Calculated properties

## an extra Ru atom in porous organosilicate glass (SiCOH) with two methyl groups to three Si, charge +2, mean over cells' lowest sites
r2SCAN results
remark: the glass is a bond-switching model
Bader charge of Ru: 1.22 e
total magnetic moment: 2 μ_B

## clean Ru(0001) surface, surface Ru atom (bonded to 9 Ru, and to S of the adsorbate; level with the adsorbate-free surface's top heavy atom) beside reacted H2S (split into S (on Ru) and 2 × H (on Ru)), adsorbed at an areal density of 0.99/nm²
r²SCAN on r²SCAN+rVV10 geometries results
remark: other products may be lower
ground-state QTAIM charge of Ru: 0.06 e
final-state Bader charge of Ru, including the core-hole charge: -0.24 e

## clean RuAl(110), surface Ru atom (bonded to 6 Al and 4 Ru, and to O of the adsorbate; level with the adsorbate-free surface's top heavy atom) beside reacted SiMe3(OMe) (split into C3H9OSi (on Al and Ru) and CH3 (on Al and Ru)), adsorbed at an areal density of 1.00/nm²
r²SCAN on r²SCAN+rVV10 geometries results
remark: other products may be lower
ground-state QTAIM charge of Ru: -1.47 e
final-state Bader charge of Ru, including the core-hole charge: -1.36 e

## hydroxylated monoclinic HfO2(-111), with 2.3 terminal OH and 2.3 bridging OH per nm², Ru atom (bonded to 4 O, and to 2 O of the surface) of intact adsorbed RuO4, coverage 0.76 per nm²
r²SCAN on r²SCAN+rVV10 geometries results
remark: less sure, as electrons probably drifted into a level that the hole pulls down
final-state Bader charge of Ru, including the core-hole charge: 1.71 e
Bader electrons gained by the adsorbate upon core-hole creation (overestimates the charge transfer): 0.74

## MoSi2 (space group I4/mmm), Ru migration by the vacancy mechanism, on Mo's site, paired with a vacancy of Mo
r2SCAN results
QTAIM (Bader) net atomic charge of Ru at the saddle point: -0.78 e
magnetic moment of Ru at the transition state: 0.0 μ_B
transition-state relaxation volume: 5.6 Å^3
minimum Ru-Si distance at the transition state: 2.53 angstrom
minimum Ru-Mo distance at the transition state: 3.10 angstrom

## Nb4N3 (space group I4/mmm), Ru migration by the vacancy mechanism, on Nb's site, paired with a vacancy of Nb
r2SCAN results
QTAIM charge of Ru in the ground-state configuration: 0.29 e
local magnetic moment on Ru in the most stable configuration: 0.0 μ_B
ΔV_rel (ground state): -6.6 Å^3
minimum Ru-N distance in the ground state: 2.12 angstrom

## RuSi (space group Pm-3m)
r2SCAN results
Bader charge of Ru (on the site beside 8 Si and 6 Ru): -0.82 e
Bader charge of Si (on the site beside 8 Ru and 6 Si): 0.82 e

## Ru adatom on a free-standing 1H-MoSe₂ monolayer with a V_Se2 column vacancy (top and bottom Se of the same column missing), at its adsorption site
r²SCAN+rVV10 results
Bader charge of Ru: 0.02 e
m_Hirshfeld(Ru): 1.83 μ_B
total magnetic moment: 2 μ_B
nearest-neighbour Ru–Mo distance: 2.56 angstrom

## an extra Ru atom in amorphous InGaZnO4, charge +4, mean over cells' lowest sites
r2SCAN results
remark: a learned potential made the glass
Bader charge of Ru: 1.84 e
total magnetic moment: 2 μ_B

## Si₃N₄(0001) (β phase, NH₂: 6.0 nm⁻², NH: 6.0 nm⁻²), Ru atom (in C8H8O2Ru; bonded to 6 C, and to N of the surface) of the adsorbed product of the step Ru(chd)(CO)3 → Ru(chd)(CO)2* + CO (chd = 1,3-cyclohexadiene), adsorbed at an areal density of 0.67/nm²
r²SCAN on r²SCAN+rVV10 geometries results
remark: the product may have lower forms
ground-state QTAIM charge of Ru: 0.77 e
final-state Bader charge of Ru, including the core-hole charge: 0.43 e
Bader electrons gained by the adsorbate upon core-hole creation (overestimates the charge transfer): 0.15

## CuAl2 (space group I4/mcm), Ru migration by the vacancy mechanism, on Al's site, paired with a vacancy of Al
r2SCAN results
QTAIM (Bader) net atomic charge of Ru at the saddle point: -3.22 e
magnetic moment of Ru at the transition state: 0.0 μ_B
transition-state relaxation volume: 2.0 Å^3
minimum Ru-Cu distance at the transition state: 2.45 angstrom
minimum Ru-Al distance at the transition state: 2.46 angstrom

## WSi₂ (space group I4/mmm, #139), substitutional ruthenium on the tungsten site
r2SCAN results
Bader charge on Ru: -0.65 e
μ(Ru): 0.0 μ_B
defect relaxation volume: -1.7 Å^3
shortest Ru-Si interatomic distance: 2.62 angstrom
shortest Ru-W interatomic distance: 3.18 angstrom

## Au (space group Fm-3m), Ru on Au's site at the top of the slip by 1/6[11-2] on (111)
r2SCAN results
net atomic charge of Ru from Bader analysis, site nearest the fault plane: 0.47 e
nearest-neighbour distance of Ru at the site closest to the fault plane: 2.815 angstrom
QTAIM charge of Ru at a site remote from the fault: 0.46 e
Ru nearest-neighbour distance far from the fault plane: 2.881 angstrom
relaxation volume far from the fault: -2.5 Å^3

## an extra Ru atom in hydrogenated amorphous silicon carbonitride (SiCN:H) with 21% H, charge 0, mean over cells
r2SCAN results
remark: the glass is a bond-switching model; the guest binds to a flaw of the glass in some cells
Bader atomic charge of Ru at the migration starting point: -0.24 e
total magnetization at the starting point of the migration path: 0 μ_B
NN distance of Ru (initial state, IS, of the migration path): 1.77 angstrom
E_strain(IS) of the amorphous host, migration: -0.94 eV

## Ru atom inserted into amorphous MgSiO₃, for q = +1, averaged over cells with only the lowest-energy site of each counted
r2SCAN results
remark: a learned potential made the glass
Bader charge of Ru: 0.69 e
total magnetic moment: 3 μ_B

## one Ru atom on free-standing monolayer 1T-PtSe2 with one Se vacancy in the upper face, where it lands from below
r²SCAN+rVV10 results
Bader charge of Ru: 0.42 e
nearest-neighbour Ru–Se distance: 2.50 angstrom

## single Ru adatom on freestanding graphene with a four-atom hole (one C and its three neighbours) passivated by one H per rim atom (6 rim atoms), at its adsorption site
r²SCAN+rVV10 results
Bader charge of Ru: 0.52 e
m_Hirshfeld(Ru): 0.00 μ_B
total magnetic moment: 0 μ_B
nearest-neighbour Ru–C distance: 2.06 angstrom

## Ru atom inserted into amorphous Ti₃₈B₂₅N₃₇, largest interstitial voids as initial sites, relaxed, arithmetic mean over sites
r2SCAN results
remark: a learned potential made the glass
net atomic charge of Ru from Bader analysis, saddle point of the easiest hop: -0.20 e
Bader volume of Ru at the saddle point of the lowest-barrier hop: 17.3 Å^3
magnetic moment of Ru at the easiest hop's saddle: 0.1 μ_B
nearest-neighbour distance of Ru at the saddle point of the lowest-barrier hop: 2.04 angstrom

## amorphous SiO2 between Ru(0001) electrodes with 1.1 more O per nm², Ru atom (bonded to 12 Ru at 2.63 to 2.72 Å; 4.2 Å into the electrode from the electrode's outer plane) in a stack
r2SCAN results
remark: one small model of the interface
ground-state QTAIM charge of Ru: -0.01 e

## W₂C (space group P-31m, #162), interstitial ruthenium diffusion
r2SCAN results
QTAIM charge of Ru in the ground-state configuration: -0.39 e
local magnetic moment on Ru in the most stable configuration: 0.0 μ_B
ΔV_rel (ground state): 13.9 Å^3
minimum Ru-C distance in the ground state: 2.15 angstrom
minimum Ru-W distance in the ground state: 2.47 angstrom

## hydroxylated α-cristobalite SiO₂(101) (single silanols, 4.9 OH/nm²), Ru atom (in C8H8O2Ru; bonded to 6 C, and to O of the surface) of the adsorbed product of the step Ru(chd)(CO)3 → Ru(chd)(CO)2* + CO (chd = 1,3-cyclohexadiene), adsorbed at an areal density of 0.61/nm²
r²SCAN on r²SCAN+rVV10 geometries results
remark: the product may have lower forms
ground-state QTAIM charge of Ru: 0.75 e
final-state Bader charge of Ru, including the core-hole charge: 0.42 e
Bader electrons gained by the adsorbate upon core-hole creation (overestimates the charge transfer): 0.09

## an extra Ru atom in amorphous Nb2O5, charge +1, mean over cells' lowest sites
r2SCAN results
remark: a learned potential made the glass; charge or spin leaves the guest in some cells
Bader charge of Ru: 1.16 e
total magnetic moment: 1 μ_B

## clean Rh(111) surface, Ru atom (bonded to 4 O, and to Rh of the surface) of intact adsorbed RuO4, adsorbed at an areal density of 1.01/nm²
r²SCAN on r²SCAN+rVV10 geometries results
remark: partly dissociated, with a bond stretched by over 18%; at best metastable, as a reacted form is lower
ground-state QTAIM charge of Ru: 1.46 e
final-state Bader charge of Ru, including the core-hole charge: 1.03 e
Bader electrons gained by the adsorbate upon core-hole creation (overestimates the charge transfer): 1.14

## one Ru atom on free-standing pristine monolayer 1H-MoS2, where it lands
r²SCAN+rVV10 results
Bader charge of Ru: 0.43 e
m_Hirshfeld(Ru): 1.29 μ_B
total magnetic moment: 2 μ_B
nearest-neighbour Ru–S distance: 2.24 angstrom
nearest-neighbour Ru–Mo distance: 2.70 angstrom